compound	space group	system	theory	remark	result
trimolybdenum silicide	Pm-3n, #223	Pt_i diffusion	optB86b-vdW on r2SCAN geometries	not checked against measurements; a lower, disordered structure isn't counted	activation energy for migration in three dimensions 1.38 eV; transition-state solution energy of Pt, highest saddle, vs. elemental bulk Pt 6.88 eV
hcp cobalt	-	vacancy-mediated In diffusion on the Co sublattice, path: the lowest for long-range travel	RPBE	-	diffusion energy barrier 1.10 eV
ZrSi2	Cmcm	Na migration by the interstitial mechanism, axes c < a < b	RPBE on r2SCAN geometries	not checked against measurements	migration energy along [001] 0.99 eV; barrier to migration parallel to the (010) plane 1.04 eV; upper bound on the barrier to 3D long-range migration, Em 3.21 eV; transition-state solution energy of Na, highest saddle, vs. elemental bulk Na 5.40 eV
titanium nitride	Fm-3m, #225	vacancy-assisted Hf migration, on Ti's site, paired with a vacancy of Ti	r²SCAN	not checked against measurements; activation energies built on it missed their lab check	activation energy for migration in three dimensions 4.73 eV; maximum saddle-point energy of the dopant-moving jumps, with the lowest dopant–vacancy pair as zero 4.73 eV